Simulation summary

Calculations on the (11-20) facet of wurtzite AlAs (P63mc, #186) (10.1 Å thick film) with PET-MAD-S 1.6 (machine-learned potential) yield a surface energy γ of 0.77 J/m².